DFT results

Mn4Co3IrSi4 in Pm / r2SCAN+rVV10 / density of states within about 0.4 eV of the Fermi level 0.387 states/eV per atom / spin polarisation near the Fermi level -29.42 % / largest spin moment on one atom 3.275 μB
Si9C in R3m, N substituting for C, 1 in 4 / GFN1-xTB (tight binding) / density of states within about 0.4 eV of the Fermi level 0.122 states/eV per atom